First-principles data

Crystal	Space group	System	Method	Remark	Result
NbMoCo6	#25	-	DFT (r2SCAN)	-	unit cell dimension a 4.191 angstrom; b-axis lattice constant 4.994 angstrom; cell length c 4.540 angstrom
Ni	-	substitutional W, 6.25% W-doped	DFT-PBEsol	doubtful	total magnetization of the cell 4.56 μB
Pt6CuSb	#225	substitutional Ge impurity at the Sb site, on 1 of 4 sublattice sites	DFT (r2SCAN)	-	unit cell dimension a 7.885 angstrom; mean dopant–neighbour distance over the 12 closest atoms 2.751 angstrom; relative change in volume per atom -1.135 %
TaPd9Ga2	#123	neutral antisite Pd on the Ta sublattice, 48 atoms per supercell, pure elements as reference	DFT (r2SCAN)	doubtful: the cells may differ in a second way, such as a distortion that only some of them made, so their differences needn't come from the stated change	formation energy E_f 2.3 eV
chalcopyrite CdSnAs2	I-42d	Te substituting for Sn, 1 in 8	DFT (LDA)	doubtful: it includes the strain energy of another functional's geometry	substitution energy E_sub 1.9 eV
Ti4Co7Ge6	#229	substitutional Ga impurity at the Ge site, on 1 of 12 sublattice sites	DFT-PBEsol	-	substitution energy E_sub 0.2 eV
SiTe	Cmc21	sheet, 1 layer	rVV10	-	cleaving energy 0.4 J m⁻²
ordered ZnGa1.5In1.5	#12	-	DFT (r2SCAN)	-	theoretical band gap E_g 0.0 eV
InRhBr6	#5	2D sheet, 1-layer	vdW-DF-cx	-	enthalpy of formation -0.9 eV/atom
Pd5Ni2	#139	-	HLE17	-	mean density of states in a window of roughly ±0.2 eV centred on E_F 1.072 states/eV per atom; spin polarization near the Fermi level -53.68 %; maximum spin magnetic moment on a single atom 0.759 μB
CaPd12	#191	-	hybrid DFT (HSE06)	-	enthalpy of formation -0.1 eV/atom
PtTe2	P-3m1	-	hybrid DFT (HSE06)	-	mean density of states in a window of roughly ±0.4 eV centred on E_F 0.302 states/eV per atom
TiBiAl2O6	R3	Zr substituting for Ti, 1 in 4	BEEF-vdW	-	mean density of states in a window of roughly ±0.4 eV centred on E_F 0.239 states/eV per atom; spin polarization near the Fermi level 92.40 %; total magnetization of the cell 4 μB; maximum spin magnetic moment on a single atom 1.111 μB
Ni3AlAg2Cu9	#8	-	PET-OMat-S (machine-learned potential)	-	cell volume per atom 13 Å^3/atom
La2Ir2AlGa2	#8	-	DFT (r2SCAN)	-	average bond length from Al to its 6 closest atoms 2.701 angstrom; average bond length from Ga to its 6 closest atoms 2.700 angstrom
ordered In0.8Ga0.2As0.2Sb0.8	#44	neutral Sb vacancy (site 3 of 4), 30 atoms per supercell, pure elements as reference	DFT-PBEsol	-	formation energy E_f 2.1 eV
Bi3As5Te6	#6	-	SG4	-	excess enthalpy over a mechanical mixture of R-3m Bi4Te3 and R-3m As4Te3 18.53 meV atom⁻¹
ordered Al0.125In0.125Ga0.75Te0.5Se0.5	#1	-	TM	doubtful: it includes the strain energy of another functional's geometry	enthalpy of formation -0.4 eV/atom
(100)-oriented YCo2Ge2 surface	#139	5.8 Å thick layer	DFT-PBEsol	doubtful	mean density of states in a window of roughly ±0.2 eV centred on E_F 0.906 states/eV per atom
Ti2CrAg	#123	-	r2SCAN+rVV10	-	mean density of states in a window of roughly ±0.2 eV centred on E_F 0.871 states/eV per atom; mean Fermi speed 3.079 10⁵ m/s
(11-20)-oriented FeCoNi3 surface	#160	4.9 Å thick layer	DFT-PBEsol	-	E_surf 2.7 J m⁻²
MgZrTiO5	#12	-	DFT-PBEsol	-	enthalpy of formation -3.2 eV/atom
ordered Mg0.5Hg0.5Se	#31	substitutional Cl impurity at the Se site (next to 1 Hg and 3 Mg), on 1 of 16 sublattice sites	hybrid DFT (HSE06)	-	theoretical max. energy gap near E_F 1.099 eV; theoretical E_LUMO − E_HOMO 0.000 eV
(11-20)-oriented Ba2H3I surface	#164	6.7 Å thick layer	hybrid DFT (HSE06)	-	theoretical band gap E_g 3.4 eV